Computed values

| compound | space group | theory | remark | result |
|---|---|---|---|---|
| Sm2Co3Ga9 | Cmcm | PBEsol+DMFT at 600 K with a fixed double counting, paramagnetic | 4f levels left out; 4f moments left out | DMFT spectral gap in the paramagnetic state 0.0 eV; DMFT mass renormalization 1.24; electronic specific heat coefficient γ per formula unit from dynamical mean-field theory 19.5 mJ/(mol K²); maximum DMFT instantaneous local moment √⟨m_z²⟩ 1.40 Bohr magnetons; largest screened local moment along one axis from paramagnetic DMFT 0.14 Bohr magnetons |
| Co7Fe | Fm-3m, no. 225 | PBEsol+DMFT at 600 K with a fixed double counting, paramagnetic | - | DMFT spectral gap in the paramagnetic state 0.0 eV; maximum DMFT instantaneous local moment √⟨m_z²⟩ 2.44 Bohr magnetons; largest screened local moment along one axis from paramagnetic DMFT 1.94 Bohr magnetons |